First-principles data

We ran r2SCAN on the (11-20) surface of V4Ge2C (space group P-62m) (remark: on the VGe side of (11−20), with the saddle 1.00 eV below the gas) and found that its activation barrier Ea for dissociative adsorption of H₂O(g) calculated with the r2SCAN functional is 0.00 eV.